CsLiLa2Se4 (Cmcm) | r²SCAN+rVV10 | electrons per atom (filled shells, Cs 5p): 6.0 | band centre from the valence band top (filled shells, Cs 5p): -7.33 eV | electrons per atom (filled shells, La 5d): 1.8 | electrons per atom (filled shells, La 4f): 0.2 | band centre from the valence band top (filled shells, La 4f): -0.79 eV | electrons per atom (filled shells, Se 4p): 4.9
Al$_4$CoEu$_2$Ge$_2$ (#139) | r²SCAN | electrons per atom (filled shells, Eu 5d): 1.8 | band centre from the Fermi level (filled shells, Eu 5d): -2.94 eV | electrons per atom (filled shells, Eu 4f): 6.8 | band centre from the Fermi level (filled shells, Eu 4f): -0.41 eV | electrons per atom (filled shells, Co 3d): 8.1 | band centre from the Fermi level (filled shells, Co 3d): -1.59 eV
In$_2$Ru$_3$Y$_{12}$ (#139) | r²SCAN | electrons per atom (filled shells, Y 4d): 2.0 | band centre from the Fermi level (filled shells, Y 4d): -1.49 eV | electrons per atom (filled shells, Ru 4d): 7.5 | band centre from the Fermi level (filled shells, Ru 4d): -2.08 eV | electrons per atom (filled shells, In 5s): 1.2 | band centre from the Fermi level (filled shells, In 5s): -5.62 eV
UBiK$_2$O$_6$ (#83) | r²SCAN | electrons per atom (filled shells, K 3p): 6.0 | band centre from the valence band top (filled shells, K 3p): -12.41 eV | electrons per atom (filled shells, Bi 6s): 1.4 | band centre from the valence band top (filled shells, Bi 6s): -8.75 eV | electrons per atom (filled shells, Bi 6p): 1.1 | band centre from the valence band top (filled shells, Bi 6p): -4.38 eV
In$_3$Ag$_2$Y$_2$ (#12) | r²SCAN | electrons per atom (filled shells, Y 4d): 2.0 | band centre from the Fermi level (filled shells, Y 4d): -1.82 eV | electrons per atom (filled shells, Ag 4d): 9.7 | band centre from the Fermi level (filled shells, Ag 4d): -5.41 eV | electrons per atom (filled shells, In 5s): 1.1 | band centre from the Fermi level (filled shells, In 5s): -6.07 eV
Ti5NiSn2 (Pm) | r²SCAN | electrons per atom (filled shells, Ti 3d): 3.0 | band centre from the Fermi level (filled shells, Ti 3d): -1.41 eV | electrons per atom (filled shells, Ni 3d): 8.9 | band centre from the Fermi level (filled shells, Ni 3d): -1.99 eV | electrons per atom (filled shells, Sn 5s): 1.4 | band centre from the Fermi level (filled shells, Sn 5s): -8.28 eV
Cd$_2$PoSe (#115) | r²SCAN+rVV10 | electrons per atom (filled shells, Cd 4d): 10 | band centre from the valence band top (filled shells, Cd 4d): -8.42 eV | electrons per atom (filled shells, Po 6p): 5.0 | band centre from the valence band top (filled shells, Po 6p): -1.82 eV | electrons per atom (filled shells, Se 4p): 5.2 | band centre from the valence band top (filled shells, Se 4p): -2.56 eV
AuPt$_2$Mn (#139) | r²SCAN | electrons per atom (filled shells, Mn 3d): 5.4 | band centre from the Fermi level (filled shells, Mn 3d): -2.99 eV | electrons per atom (filled shells, Pt 5d): 9.1 | band centre from the Fermi level (filled shells, Pt 5d): -2.89 eV | electrons per atom (filled shells, Au 5d): 9.7 | band centre from the Fermi level (filled shells, Au 5d): -4.58 eV
InAuHo (#189) | r²SCAN | electrons per atom (filled shells, Ho 5d): 2.1 | band centre from the Fermi level (filled shells, Ho 5d): -2.64 eV | electrons per atom (filled shells, Au 5d): 9.5 | band centre from the Fermi level (filled shells, Au 5d): -5.34 eV | electrons per atom (filled shells, In 5s): 1.2 | band centre from the Fermi level (filled shells, In 5s): -6.12 eV
SnZn$_2$La$_5$ (#140) | r²SCAN | electrons per atom (filled shells, Sn 5s): 1.4 | band centre from the Fermi level (filled shells, Sn 5s): -6.98 eV | electrons per atom (filled shells, Sn 5p): 3.0 | band centre from the Fermi level (filled shells, Sn 5p): -1.65 eV
V$_3$LaBa$_2$O$_{11}$ (#14) | r²SCAN | electrons per atom (filled shells, V 3d): 3.0 | band centre from the valence band top (filled shells, V 3d): -2.70 eV | electrons per atom (filled shells, O 2p): 4.8 | band centre from the valence band top (filled shells, O 2p): -1.68 eV
SnInSc$_4$N$_2$ (#187) | r²SCAN | electrons per atom (filled shells, Sn 5s): 1.5 | band centre from the Fermi level (filled shells, Sn 5s): -7.45 eV | electrons per atom (filled shells, Sn 5p): 2.9 | band centre from the Fermi level (filled shells, Sn 5p): -2.92 eV | electrons per atom (filled shells, N 2p): 4.2 | band centre from the Fermi level (filled shells, N 2p): -4.20 eV